Computed values

We ran PBEsol on HSE06 geometries on an oxygen divacancy (v_O–v_O) in hexagonal lanthanum oxide (No. 164) (charge -3, spin 3/2, on the O site with 4 La at a mean 2.39 Å and the O site with 4 La at a mean 2.39 Å, about C2h symmetry, nucleus: La with 6 O at 2.37 to 2.84 Å, 3.72 Å from the atom with the most spin, mean of 4 alike) (remark: hardly checked against measurements for such a metal; the ground state is unsure; the orbital term is left out, and may be large; the isotropic part lacks core polarization) and found that its isotropic HFCC for lanthanum-139 is 20.6 MHz and its anisotropic HF constant b of ¹³⁹La (defined by A∥ = a + 2b) is -2.99 MHz.